r2SCAN+rVV10 predicts that ordered Ba0.5Sr0.5PtP (#164) has a density of 8.22 g/cm^3, an energy above the lowest-energy combination of other phases of 51 meV per atom, a cohesive energy of 5.12 eV atom⁻¹ and a density of states at the Fermi level of 0.60 per eV per atom. DFT (r2SCAN) gives SnInRh3Te2 (#166) a density of 9.20 g/cm^3, an energy above the lowest-energy combination of other phases of 171 meV per atom, a cohesive energy of 4.11 eV atom⁻¹ and a density of states at the Fermi level of 0.17 per eV per atom. DFT (r2SCAN) predicts that NaBF4 (sodium tetrafluoroborate) (#88) has a density of 2.84 g/cm^3, an energy above the lowest-energy combination of other phases of 17 meV per atom and a cohesive energy of 4.96 eV atom⁻¹. When NaBF4 (phase not stated) is measured, the density is 2.47 g/cm³ (298 K, orthorhombic crystals). r2SCAN+rVV10 predicts that RaB2S4 (#15) has a density of 4.17 g/cm^3, an energy above the lowest-energy combination of other phases of 42 meV per atom and a cohesive energy of 4.90 eV atom⁻¹. DFT (r2SCAN) predicts that InZnLi (#62) has a density of 5.74 g/cm^3, an energy above the lowest-energy combination of other phases of 65 meV per atom, a cohesive energy of 2.02 eV atom⁻¹ and a density of states at the Fermi level of 0.18 per eV per atom. r2SCAN+rVV10 gives SnLa (#63) a density of 6.72 g/cm^3, an energy above the lowest-energy combination of other phases of -24 meV per atom, a cohesive energy of 4.79 eV atom⁻¹ and a density of states at the Fermi level of 0.71 per eV per atom. DFT (r2SCAN) gives SnPtMg (#186) a density of 9.35 g/cm^3, an energy above the lowest-energy combination of other phases of 142 meV per atom, a cohesive energy of 4.14 eV atom⁻¹ and a density of states at the Fermi level of 0.35 per eV per atom. DFT (r2SCAN) gives Nb2BAs (R3m) a density of 7.58 g/cm^3, a cohesive energy of 6.25 eV atom⁻¹ and a density of states at the Fermi level of 0.145 per eV per atom. r2SCAN+D4 predicts that GaCuCl4 (#112) has a density of 3.18 g/cm^3 and an energy above the lowest-energy combination of other phases of -33 meV per atom. r2SCAN+rVV10 predicts that Ca3SbF4 (P4/mmm) has a density of 3.87 g/cm^3, an energy above the lowest-energy combination of other phases of -1 meV per atom, a cohesive energy of 5.11 eV atom⁻¹ and a density of states at the Fermi level of 0.08 per eV per atom. DFT (r2SCAN) gives BaIr2P2 (I4/mmm) a density of 9.70 g/cm^3, an energy above the lowest-energy combination of other phases of 28 meV per atom, a cohesive energy of 5.59 eV atom⁻¹ and a density of states at the Fermi level of 0.49 per eV per atom. DFT (r2SCAN) predicts that ordered Mg0.25Hg0.25Cd0.5 (#139) has a density of 8.69 g/cm^3, a cohesive energy of 1.14 eV atom⁻¹ and a density of states at the Fermi level of 0.319 per eV per atom. r2SCAN+rVV10 gives In2SiF6 (#164) a density of 4.62 g/cm^3, an energy above the lowest-energy combination of other phases of 15 meV per atom and a cohesive energy of 4.48 eV atom⁻¹. r2SCAN+rVV10 predicts that Cr2Se3 (chromium(III) selenide) (#12) has a density of 5.55 g/cm^3, a cohesive energy of 3.91 eV atom⁻¹ and a density of states at the Fermi level of 0.156 per eV per atom. When it is measured, the density is 5.84 g/cm³ (M (monoclinic, I2/m), X-ray density). When Cr2Se3 (phase not stated) is measured, the cohesive energy is 3.47 eV per atom (heats of formation). DFT-PBEsol predicts that ScPd5H3 (Amm2) has a density of 9.82 g/cm^3 and a density of states at the Fermi level of 0.19 per eV per atom. r2SCAN+rVV10 gives PtCs6Te2 (#189) a density of 4.99 g/cm^3, an energy above the lowest-energy combination of other phases of 12 meV per atom and a cohesive energy of 2.62 eV atom⁻¹. r2SCAN+rVV10 predicts that NiCr2S4 (C2/m) has a density of 4.35 g/cm^3, an energy above the lowest-energy combination of other phases of -6 meV per atom and a cohesive energy of 4.44 eV atom⁻¹. r2SCAN+rVV10 predicts that AlBaGeH (#156) has a density of 4.65 g/cm^3, an energy above the lowest-energy combination of other phases of -94 meV per atom and a cohesive energy of 3.75 eV atom⁻¹. r2SCAN+rVV10 predicts that SnF2 (stannous fluoride) (#129) has a density of 5.67 g/cm^3 and a cohesive energy of 4.13 eV atom⁻¹. As measured, SnF2 (C2/c) has a cohesive energy of 3.81 eV per atom (heats of formation). As measured, SnF2 (monoclinic, C2/c) has a density of 4.85 g/cm³. DFT (r2SCAN) predicts that Sn3Sc (#63) has a density of 6.75 g/cm^3, an energy above the lowest-energy combination of other phases of 26 meV per atom, a cohesive energy of 3.78 eV atom⁻¹ and a density of states at the Fermi level of 0.37 per eV per atom. r2SCAN+rVV10 predicts that Bi3AuK4 (#5) (spin polarisation off) has a density of 5.41 g/cm^3 and a cohesive energy of 2.33 eV atom⁻¹. r2SCAN+rVV10 gives CsCrF7 (R3) a density of 3.93 g/cm^3, an energy above the lowest-energy combination of other phases of 91 meV per atom and a cohesive energy of 3.56 eV atom⁻¹. r2SCAN+rVV10 gives SnP2S6 (#146) a density of 3.04 g/cm^3, an energy above the lowest-energy combination of other phases of -48 meV per atom and a cohesive energy of 3.60 eV atom⁻¹. DFT (r2SCAN) gives Cu3Y4CaLi2 (#123) a density of 4.20 g/cm^3, an energy above the lowest-energy combination of other phases of 64 meV per atom, a cohesive energy of 3.43 eV atom⁻¹ and a density of states at the Fermi level of 0.72 per eV per atom.